With r2SCAN + SOC, we obtain for Bi2Hf (Pnnm, #58) (r2SCAN cell and atomic positions, with b > a > c) (remark: without dispersion, so weakly bound layers or chains may lie too far apart) an areal ballistic conductance for transport normal to the (001) plane of 0.0936 ×10¹⁵ S/m², an areal ballistic conductance for transport normal to the (100) plane of 0.0602 ×10¹⁵ S/m², an areal ballistic conductance for transport normal to the (010) plane of 0.0969 ×10¹⁵ S/m², an areal ballistic conductance for transport normal to the (110) plane of 0.0707 ×10¹⁵ S/m², an areal ballistic conductance for transport normal to the (101) plane of 0.0913 ×10¹⁵ S/m² and an areal ballistic conductance for transport normal to the (011) plane of 0.0950 ×10¹⁵ S/m².
With binary-encounter-Bethe (BEB) theory on Hartree-Fock orbitals with an ωB97M-V threshold, we obtain for gaseous nPrOH (name: 1-propanol) (remark: not checked against measurements) a total ionization cross section at an incident electron energy of 12 eV of 0.135 Å², a total ionization cross section at an incident electron energy of 15 eV of 0.795 Å², a total ionization cross section at an incident electron energy of 20 eV of 2.75 Å², a total ionization cross section at an incident electron energy of 30 eV of 6.00 Å², a total ionization cross section at an incident electron energy of 50 eV of 8.96 Å² and a total ionization cross section at an incident electron energy of 70 eV of 9.76 Å².
With HISS, we obtain for a single F-for-O substitution in an amorphous oxide with cation composition In:Ga:Zn = 3:1:2 (on the oxygen site formerly bound to gallium at 1.85 Å, zinc at 2.02 and 2.05 Å and indium at 2.11 Å, Fermi energy at the conduction band edge, with respect to ½F2 and ½O2) (remark: a learned potential made the glass; not checked against measurements; one site in one model) an energy of formation for charge state +1 of -0.52 eV.
Calculations on MoO2Cl2* + Si* → MoO2Cl* + SiCl* on Mo(110) with rev-vdW-DF2 (remark: this method puts whole depositions too far uphill) yield a reaction energy with each species adsorbed separately of 0.48 eV.
With r2SCAN+rVV10, we obtain for the reaction H* + H* → H2(g) (recombinative desorption) at neighbouring atoms of two dimers in one row (Ge-H and Ge-H) on otherwise clean Si0.5Ge0.5(001)-2×1, strained to the lattice of Si (−2.0%) (2.36 nm² cell) (remark: this method missed its lab check on barriers; a state with two lone dangling bonds may have a lower, spin-polarized form; one random arrangement of the alloy) a forward activation energy of 1.42 eV and a barrier for the back reaction of the adsorbed products of 0.49 eV.
Calculations on HfCl4 adsorbed on AlN(0001) with OH on 3/4 of the top Al atoms and H2O on the remaining 1/4 (coverage 1.00 per nm², reacted: split into HfCl3 (on O) and Cl (unbound), 1 Hf-Cl bond opened) with RPBE-D3//r2SCAN+rVV10 (remark: not checked against measurements; the slab has an unscreened polarization field; the surface is metastable, as it has a lower form; other products may be lower) yield a reactive adsorption energy from the gas (negative if exothermic) of -1.82 eV.
Calculations on [1-100] symmetric tilt grain boundary with (1 1 -2 12) boundary plane in hcp Ru with PBEsol (remark: the same calculation in r2SCAN missed its lab check) yield an excess energy of the grain boundary per unit area of 2.226 J m⁻².
With r2SCAN, we obtain for S at the Rh(111)/3C-SiC(111) coincidence interface with Si-terminated SiC (solute at its lowest-energy site, one per 0.75 nm², with SiC strained 0.7% and 0.7% to fit a 4:3 surface-cell match at 30° rotation) (remark: an idealized interface, with no sites tried inside the SiC) a shortest S-Rh distance from the solute of 2.24 angstrom, a Bader partial charge of the S impurity atom of -0.33 e and a V_Vor(S solute) of 13.8 Å³.